Computed values

Formula; Space group; Case; Functional; Formation energy per atom [eV per atom]
potassium calcium fluoride; P4/mmm; -; DFT-r2SCAN; -3.58
In2Na2GeSe6; Cc; -; r²SCAN+rVV10; -0.82
TiGdNaGeO6; P-1; -; r²SCAN+U; -2.88
LiTaN2; P63/mmc; no spin; DFT-r2SCAN; -0.91
RhSbSe; Pca21; -; r²SCAN+D4; -0.65
Rb3YCl6; P42/m; -; r²SCAN+rVV10; -2.53
Ca4Bi2O; I4/mmm; -; DFT-HSE06; -1.62
Al6Mn6Dy; Imm2; -; DFT-r2SCAN; -0.32